Computed values

- AsRhF6 [R-3]: MS-PBEl formation enthalpy -1.64 eV per atom
- CsKH₂Cl₄ [I422]: WC m_e* 0.44 m0
- BaFe₂As₄O₁₄ [C2/c]: PBEsol (remark: not the ground state) magnetic moment per atom 0.48 μ_B/atom
- MgAg₂Sn [P4/mmm]: HSE06 (remark: doubtful) mean carrier speed at the Fermi energy 11.76 10⁵ m/s
- Pt₂NiCu₂Al₅ [Cm]: r2SCAN formation enthalpy -0.65 eV per atom
- SrCa₃Au₄ [P3m1]: HSE06 formation enthalpy -0.53 eV per atom
- Rb3ReO4 [Imm2]: HSEsol calculated direct gap E_g,dir 3.102 eV
- Ru₄Rh₂NiAl₇ [C2/m]: PET-OMat-S (machine-learned potential) (remark: without LO-TO splitting) highest phonon wavenumber at q = 0 (without LO–TO splitting) 362 cm⁻¹
- In₇P₄Sb₃ [R3m]: PBEsol V/N 29.2 Å^3/atom
- CuMoO₄ [P4/nbm]: PBEsol+DMFT maximum dynamically screened moment of a d shell in the paramagnetic state 0.952 Bohr magnetons, largest instantaneous d-shell moment m_inst 0.988 Bohr magnetons
- MoPt₃ [Pmmm]: MACE-MPA-0 (machine-learned potential) modulus of rigidity (Hill average) 113.2 GPa, VRH-averaged elastic modulus E 299.6 GPa, ΔE relative to Pmmn 46.86 meV/atom, Poisson's ratio (Voigt–Reuss–Hill average) 0.324, v_L (polycrystal) 4.866 km s⁻¹, transverse sound velocity v_t of the polycrystalline aggregate 2.484 km s⁻¹
- BaLaTi₂O₆ [P4/mmm], at 20 GPa: v2-sregTM density of states N(E) averaged over approximately E_F ± 0.2 eV 0.242 states/eV per atom
- Mo₅Ge₃ [I4/mcm], +1.5% [001] uniaxial strain: PET-OMAD-S (machine-learned potential) V/N 14.9 Å^3/atom
- Ti₃Sb [Cmcm]: BEEF-vdW density of states N(E) averaged over approximately E_F ± 0.2 eV 1.166 states/eV per atom
- rhombohedral Lu₆MoO₁₂, -2% [0001] uniaxial strain: r2SCAN elastic strain energy 4.484 meV/atom, stress along the uniaxial loading direction (positive for tension) -5.125 GPa
- Cd2SO4 [P2/c]: LDA (remark: doubtful: it includes the strain energy of another functional's geometry) formation enthalpy -1.41 eV per atom